With r²SCAN+D3(BJ), we obtain for ScTaS4 (P2/m) (+0.8% biaxial strain in the (100) plane) a volume of 21.3 Å³ per atom.

Calculations on C$_8$H$_{18}$N$_2$Se$_4$ (C2/m) with GGA-PBEsol (remark: doubtful: it includes the strain energy of another functional's geometry) yield a formation energy of -0.09 eV/atom.

With GGA-PBEsol, we obtain for CsRbIrCl4Br2 (I-4m2) (+1.2% biaxial strain in the (001) plane) a spin polarization near the Fermi level of -63.71 %, a highest spin magnetic moment among all atomic sites of 0.521 μ_B, an E(ε) − E(0) of 0.479 meV/atom and a ⟨σ$_∥$⟩ (tension positive) of 0.200 GPa.

With r²SCAN, we obtain for BaSrCuO$_2$F$_2$ (Cmcm) a density of states within about 0.4 eV of the Fermi energy of 0.115 states/eV per atom, an arithmetic mean of the Voigt and Reuss shear moduli of 42.87 GPa, an E$_{VRH}$ of 111.6 GPa, a Poisson's ratio (Hill) of 0.301, a polycrystalline longitudinal elastic wave velocity v$_l$ of 5.256 km/s and a polycrystalline shear wave velocity of 2.803 km/s.

With r²SCAN, we obtain for cesium palladium sulfide (Cs$_2$PdS$_2$) (Cmc2$_1$) a volume of 30.4 Å³ per atom.

With HISS, we obtain for Sc$_4$SbTe$_3$ (Pmm2) a calculated energy gap of 0.00 eV.

Calculations on W2Ru4IrPt (C2) (Amm2 order) with GGA-PBEsol yield a density of states within about 0.4 eV of the Fermi energy of 0.551 states/eV per atom.

Calculations on CrPtNi$_6$ intermetallic (P4/mmm) with GGA-PBEsol yield a formation energy of -0.03 eV/atom.

With DFT-LDA, we obtain for ordered CdHf$_{0.5}$Zr$_{0.5}$N$_2$ (Imma) (Imma order with 62% unlike pairs) (remark: doubtful: it includes the strain energy of another functional's geometry) a formation energy of -1.16 eV/atom.

With GGA-PBEsol, we obtain for MgLi2PbS4 (I-42m) (remark: without LO-TO splitting) a highest Γ-point phonon frequency of 389 cm⁻¹.

Calculations on UCd2O5 (C2/c) with TASK yield a calculated energy gap of 2.45 eV.

Calculations on calcium tin sulfide (CaSn$_2$S$_3$) (P-3m1) with HSE yield a calculated minimum direct energy gap of 0.980 eV and a median energy of optical transitions of 4.013 eV.